First-principles data

Ru₈Tl₈O₂₇ (C2) / r2SCAN+U / maximum magnetic moment on an individual atom 1.20 μB / magnetization 0.00 T / magnetic energy difference ΔE = E_other − E_FM (lowest-energy other order) -26 meV per magnetic atom
Mn2AlTe4 (Fd-3m) / r2SCAN / maximum magnetic moment on an individual atom 4.32 μB / magnetization 0.53 T / abs(P(E_F)) 94 % / magnetic energy difference ΔE = E_other − E_FM (lowest-energy other order) 39 meV per magnetic atom
Y2Ni2S (R-3m) / PBEsol (remark: the magnetic order is undecided) / maximum magnetic moment on an individual atom 0.26 μB / magnetization 0.00 T / abs(P(E_F)) 0.00 % / magnetic energy difference ΔE = E_other − E_FM (lowest-energy other order) 0.0 meV per magnetic atom
Nb₃Sc₆C₈ (P1) / r2SCAN / maximum magnetic moment on an individual atom 0.04 μB / magnetization 0.05 T / abs(P(E_F)) 24 %
Ag₁₄Ni₄₅Ge₁₆ (P3̄) / r2SCAN (remark: the magnetic order is undecided) / maximum magnetic moment on an individual atom 0.06 μB / magnetization 0.02 T / abs(P(E_F)) 29 %
Ni4MnRe2As4TeO26 (P-1) / r2SCAN+U+rVV10 (remark: the magnetic order is undecided) / maximum magnetic moment on an individual atom 2.50 μB / magnetization 0.03 T / magnetic energy difference ΔE = E_other − E_FM (lowest-energy other order) -6 meV per magnetic atom
TaCu₆O₈ (I422) / r2SCAN / maximum magnetic moment on an individual atom 0.46 μB / magnetization 0.00 T / abs(P(E_F)) 0.00 % / magnetic energy difference ΔE = E_other − E_FM (lowest-energy other order) -35 meV per magnetic atom
CrSrO₃ (P4/mmm) / r2SCAN / maximum magnetic moment on an individual atom 1.55 μB / magnetization 0.00 T / magnetic energy difference ΔE = E_other − E_FM (lowest-energy other order) -82 meV per magnetic atom; vs experimental value: CrSrO3 (tetragonal perovskite, P4/mmm): ordered moment = 0.8 μB (for Cr, minority tetragonal phase)
RhNi₇As₇Se₈S (P1) / r2SCAN (remark: the magnetic order is undecided) / maximum magnetic moment on an individual atom 0.74 μB / magnetic energy difference ΔE = E_other − E_FM (lowest-energy other order) -7 meV per magnetic atom
CdMn₁₂Al₇Si₁₁O₄₈As (P1) / r2SCAN+U (remark: the magnetic order is undecided) / maximum magnetic moment on an individual atom 4.35 μB / magnetization 0.14 T / magnetic energy difference ΔE = E_other − E_FM (lowest-energy other order) -3 meV per magnetic atom
Hg₂V₇ (I4/mmm) / r2SCAN / maximum magnetic moment on an individual atom 1.86 μB / magnetization 0.00 T / abs(P(E_F)) 0.00 % / magnetic energy difference ΔE = E_other − E_FM (lowest-energy other order) -55.5 meV per magnetic atom
VAlLaSrO₆ (I4̄) / r2SCAN+U / maximum magnetic moment on an individual atom 0.77 μB / magnetization 0.00 T / magnetic energy difference ΔE = E_other − E_FM (lowest-energy other order) -5.9 meV per magnetic atom